Calculated properties

Task: estimate the r2SCAN result for the (411) surface of TiRe (Pm-3m).
Answer: work function 3.85 eV

Task: estimate the r2SCAN+rVV10 result for Li4RuH4F (P-1).
Answer: net moment 0.00 μB per atom